1. GaInO₄Zn (space group P2/m, No. 10), Mn on the Ga site (Mn_Ga), Ga and Zn ordered in rows, charge 0, spin 2, about Cs symmetry, nucleus: Mn with 5 O at 1.90 to 1.97 Å, part of the defect and with the most spin: HSE06 hybrid DFT (remark: not checked against measurements) quadrupole coupling eQVzz/h of ⁵⁵Mn 57.7 MHz, field-gradient asymmetry η 0.01